tetragonal PdPtSi₂ in P4mm, #99, +0.5% uniaxial strain along [100] / DFT-PBEsol / calculated band gap: 0.00 eV
orthorhombic Co₂IrTa in Amm2, #38 / SOGGA / density of states within about 0.2 eV of the Fermi level: 0.820 states/eV per atom
orthorhombic La₄SSe₅ in Immm, #71 / PET-OMAD-S (machine-learned potential) (remark: without LO-TO splitting) / top optical phonon: 231 cm-1
K2TeCl4Br2 in I4/mmm / DFT-PBEsol / hole mass (harmonic mean over directions): 1.234 m_e